| Crystal | Space group | System | Theory | Remark | Result |
|---|---|---|---|---|---|
| C-type O3Sc2 | - | Ru-for-Sc substitution, at the 8a Wyckoff position, CN = 6 (O), d_avg = 2.12 Å, Δμ_i = 0 for all exchanged species, referenced to the pure elements | HSE06 | a hybrid suits this metal reservoir poorly; not checked against measurements | defect formation energy at mid-gap 7.34 eV; favoured charge state with the Fermi energy at the middle of the band gap 0.00 e; formation energy at the VBM for charge state +2 2.81 eV; formation energy at the VBM for charge state +1 4.54 eV; formation energy at the VBM for charge state 0 7.34 eV; formation energy at the VBM for charge state -1 11.10 eV |
| reaction Co(iPr-dad)* → Co(CH3CH(CH3)NCHCNCH(CH3)CH3)* + H* on Co/Si-terminated CoSi2(110) | - | iPr-dad: 1,4-diisopropyl-1,4-diazabutadiene | rev-vdW-DF2 | this method missed its lab check; the barrier may be too low, as DFT didn't follow the whole path; the barrier may be far too high, as the path may not begin at the reactant's lowest pose | activation energy (E_a) relative to the adsorbed reactant state 0.81 eV |
| AlN2Ti | I41/amd, no. 141 | P at a vacancy trap on the Al sublattice, P neighboring 3 N, after a single Ti hop from its own site to one normally held by Al | r²SCAN | - | shortest phosphorus-nitrogen distance 1.76 angstrom; P offset from the closest perfect-lattice Ti position (a vacancy) 0.39 angstrom |
| Hf | P63/mmc, no. 194 | vacancy-assisted Os migration, substitutional on the Hf site, paired with V_Hf | optB86b-vdW on r2SCAN geometries | not checked against measurements | activation energy for migration within the (001) plane 0.99 eV; E_m (3D), upper bound 1.10 eV; highest saddle-point energy for solute jumps, relative to the most stable solute–vacancy pair 0.99 eV; solute–vacancy binding energy (positive = attractive) 0.18 eV |